DFT results

Crystal; Space group; System; Functional; Remark; Result
ordered LuAl₀.₅Ga₀.₅O₃; R3, No. 146; -; PBE+D3(BJ); -; hole conductivity effective mass (directional harmonic mean) 2.400 m_0
B₂NP; R3m, No. 160; (11-20) facet, 7.2 Å slab; HSE06; -; electron affinity (EA) 4.41 eV
ZrGeSi₄N₈; C2/m, No. 12; -; PET-OMAD-S (machine-learned potential); -; ΔH_f -0.85 eV atom⁻¹
CdSn₂Cl₆; P-31m, No. 162; -; r2SCAN; doubtful: it includes the strain energy of another functional's geometry; ΔH_f -1.14 eV atom⁻¹
AgGaTe2; I-42d; Sn substituting for Ga, 1 in 8; PET-OMat-S+D3(BJ) (machine-learned potential); -; substitution energy E_sub 0.83 eV
In2GaAlN4; P3m1; (11-20) surface, 5.1 Å film; PBE0@PBE; -; calculated bandgap 2.30 eV
Heusler LuCu₂In; Fm-3m, No. 225; (110) facet, 9.3 Å slab; PBE; -; surface energy γ 1.21 J/m^2
BaCa2F6; Immm; (010) surface, 11.7 Å film; PBE; -; surface energy γ 0.79 J/m^2
ordered W₀.₅Mo₀.₅STe; Cm, No. 8; -; PBEsol; doubtful; electron band mass 0.46 m_0
CoNiSi₄; R-3m, No. 166; neutral nickel antisite on the cobalt site (Ni_Co), 24-atom host supercell; PBE; -; D(E) averaged from about 0.4 eV below to about 0.4 eV above E_F 0.171 states/eV per atom
Sc2Sb2S3Te3; Cm; sheet, 2 layers; PBE+D3(BJ); -; energy of cleavage 0.38 J/m^2
LiFeP; P4/nmm, No. 129; (100) facet, 3.6 Å slab; r2SCAN+rVV10; doubtful; workfunction 3.97 eV